formula, space group, case, theory, remark, result, experiment
hexagonal Na3P, P63/mmc, -, PBEsol, -, cell length a 4.920 Å; lattice parameter c 8.763 Å; theoretical density 1.807 g/cm3; average nearest-neighbor distance ⟨d_NN⟩ 2.865 Å; average nearest-neighbor distance around Na (CN = 9) 3.118 Å, "a = 4.99, c = 8.814 Å (Na3As type), density = 1.74 g/cm³ (Na3As type, 298 K)"
Ca2Fe2Ge2N, #12, -, r²SCAN, -, cell length a 10.70 Å; cell length b 3.947 Å; lattice parameter c 6.916 Å; theoretical density 5.112 g/cm3; average nearest-neighbor distance ⟨d_NN⟩ 2.146 Å; conventional-cell β 128.6 °, -
In4Ga4As3Sb5, P1, "S substituting for As (site 2 of 2), 1 in 6", r²SCAN, -, cell length a 6.202 Å; cell length b 8.767 Å; lattice parameter c 9.741 Å; avg. dopant–NN distance (4 neighbors) 2.605 Å; lattice volume change on a per-atom basis 0.288 %, -
Y2Co12P7, #174, "Se_{P} (site 1 of 3), substituted fraction x = 1/14", r²SCAN, "doubtful: the cells may differ in a second way, such as a distortion that only some of them made, so their differences needn't come from the stated change", cell length a 8.986 Å; lattice parameter c 3.581 Å; lattice volume change on a per-atom basis 0.417 %, -
Ba2HfS4, P21/m, "P substituting for S (site 1 of 3), 1 in 16", r²SCAN, -, cell length a 7.266 Å; cell length b 7.039 Å; lattice parameter c 8.889 Å; mean nearest-neighbor distance d_NN of the dopant site 2.495 Å; lattice volume change on a per-atom basis 0.394 %, -
W2TiMoSe8, #25, "Br_{Se} (next to 1 Mo and 2 W), substituted fraction x = 1/16", r²SCAN+rVV10, -, cell length a 3.337 Å; cell length b 12.81 Å; lattice parameter c 5.820 Å; avg. dopant–NN distance (3 neighbors) 2.611 Å; lattice volume change on a per-atom basis -1.074 %, -
MgSiO3 post-perovskite, #63, "Sn_{Si}, substituted fraction x = 1/12", HSE06, -, cell length a 2.712 Å; cell length b 9.156 Å; lattice parameter c 6.717 Å; avg. dopant–NN distance (6 neighbors) 2.009 Å; lattice volume change on a per-atom basis 3.115 %, -
Cu9GaAl2, #123, -, r²SCAN, -, cell length a 3.649 Å; lattice parameter c 10.90 Å, -
RhIn2, #123, -, r²SCAN, -, cell length a 4.598 Å; lattice parameter c 3.000 Å, -
Zr2PdNiCu2Ga2, #115, "Zn_{Ga}, substituted fraction x = 1/8", r²SCAN, -, cell length a 4.361 Å; lattice parameter c 6.305 Å; avg. dopant–NN distance (14 neighbors) 2.871 Å; lattice volume change on a per-atom basis -0.048 %, -
UNCl, #129, "La_{U}, substituted fraction x = 1/8", PBEsol, -, cell length a 3.833 Å; lattice parameter c 7.038 Å; avg. dopant–NN distance (4 neighbors) 2.450 Å; lattice volume change on a per-atom basis 1.947 %, -
Sn2ZrF8, #12, -, rVV10, -, cell length a 10.37 Å; cell length b 7.701 Å; lattice parameter c 4.976 Å; theoretical density 4.230 g/cm3; average nearest-neighbor distance ⟨d_NN⟩ 2.102 Å; conventional-cell β 108.3 °, -
TiWRu3Ni3, #115, -, r²SCAN, -, cell length a 3.721 Å; lattice parameter c 7.424 Å; theoretical density 11.49 g/cm3; average nearest-neighbor distance ⟨d_NN⟩ 2.591 Å; average nearest-neighbor distance around Ni (CN = 12) 2.619 Å, -
Co5InAl4, #123, -, PBEsol, -, cell length a 2.838 Å; lattice parameter c 14.79 Å; theoretical density 7.212 g/cm3; average nearest-neighbor distance ⟨d_NN⟩ 2.462 Å; closest atom–atom distance 2.428 Å, -
Zn6S4SeTe, #8, -, HSE06, -, cell length a 13.12 Å; cell length b 3.959 Å; lattice parameter c 11.16 Å, -
ZrFe4P2, P42/mnm, "As substituting for P, 1 in 8", PBEsol, -, cell length a 6.814 Å; lattice parameter c 3.577 Å; avg. dopant–NN distance (6 neighbors) 2.323 Å; lattice volume change on a per-atom basis 2.026 %, -
HfGe3O8, #12, -, r²SCAN, -, cell length a 8.966 Å; cell length b 5.973 Å; lattice parameter c 4.525 Å, -
HCuOF, #14, -, HSE06, -, cell length a 5.084 Å; cell length b 6.430 Å; lattice parameter c 5.333 Å, -
Mg2Au2Ag, #127, -, r²SCAN, -, cell length a 7.517 Å; lattice parameter c 3.259 Å, -
ZrSe3, P21/m, "Zn substituting for Se (site 2 of 3), 1 in 24", r²SCAN+rVV10, -, cell length a 5.299 Å; cell length b 3.769 Å; lattice parameter c 9.462 Å; lattice volume change on a per-atom basis -2.339 %, -
ScHf2Al9, #123, "Ga_{Al} (site 4 of 4), substituted fraction x = 1/36", r²SCAN, -, cell length a 4.072 Å; lattice parameter c 12.17 Å; avg. dopant–NN distance (12 neighbors) 2.881 Å; lattice volume change on a per-atom basis -0.067 %, -
Ru3Ir, #187, "Au_{Ru} (next to 3 Ir and 9 Ru), substituted fraction x = 1/27", r²SCAN, -, cell length a 2.717 Å; lattice parameter c 8.618 Å; avg. dopant–NN distance (12 neighbors) 2.742 Å; lattice volume change on a per-atom basis 0.769 %, -
Ta3FeS6, #182, -, PBEsol, -, cell length a 5.662 Å; lattice parameter c 11.44 Å, "a = 5.739, c = 12.289 Å (ordered 2s-NbS2 superstructure, X-ray powder diffraction)"
Li4Ca3Si2N6, C2/m, "C substituting for N (4-fold site), 1 in 12", r²SCAN, -, cell length a 5.824 Å; cell length b 9.661 Å; lattice parameter c 5.984 Å; avg. dopant–NN distance (2 neighbors) 1.909 Å; lattice volume change on a per-atom basis 1.105 %, -